Computed values

SrCaTi$_2$O$_6$ (P4mm, #99) (+3.6% biaxial strain in the (001) plane, other dimensions held) was studied in DFT-PBEsol (remark: doubtful), where its shortest distance from Sr to its first shell of neighbours equals 2.632 Å and its longest distance from Sr to its first shell of neighbours equals 3.030 Å.
Within DFT (r2SCAN), SrNb$_2$C$_2$ (P2/m, #10) is found to have a shortest distance from Sr to its first shell of neighbours of 2.902 Å and a longest distance from Sr to its first shell of neighbours of 3.728 Å.
Within DFT (r2SCAN), Ba$_2$SrTi$_3$O$_9$ (Cm, #8) is found to have a shortest distance from Sr to its first shell of neighbours of 2.707 Å and a longest distance from Sr to its first shell of neighbours of 2.930 Å.
Within DFT-PBEsol, Sr$_2$TiRuO$_6$ (I4/m, #87) (remark: doubtful: the run may have ended in a false, metastable or unconverged electronic or spin state) is found to have a shortest distance from Sr to its first shell of neighbours of 2.704 Å and a longest distance from Sr to its first shell of neighbours of 2.801 Å.
Within DFT-PBEsol, Sr$_2$ZnTeO$_6$ (C2/m, #12) is found to have a shortest distance from Sr to its first shell of neighbours of 2.503 Å and a longest distance from Sr to its first shell of neighbours of 2.618 Å.
Within DFT-PBEsol, BaSr$_3$Si$_4$N$_8$ (Cm, #8) is found to have a shortest distance from Sr to its first shell of neighbours of 2.589 Å and a longest distance from Sr to its first shell of neighbours of 2.871 Å.